Simulation summary

Formula & Space group & Case & Method & Remark & Solution energy E$_{sol}$ excluding zero-point energy [eV] & Dissolution energy with r2SCAN zero-point correction [eV] \\
\hline
Pt & Fm-3m & Br interstitial, most stable site, Br next to 4 Pt, Br taken from HBr with release of H2 & RPBE on rescaled r2SCAN geometries & not checked against measurements; run without spin, though r2SCAN would give the crystal moments; the small cell strains the interstitial, raising its energy & 7.04 & 7.07 \\